Calculated properties

formula  space group  theory  wavelength of the reflectance dip [nm]  reflectivity at the dip [%]
V2WMo intermetallic  F-43m  r²SCAN  400  51
vanadium nitride (V8N)  P42/mnm  r²SCAN  540  53
Y2Zn5Ga3  P-4m2  r²SCAN  400  54
thorium protactinium oxide (ThPa3O8)  R-3m  r²SCAN  570  6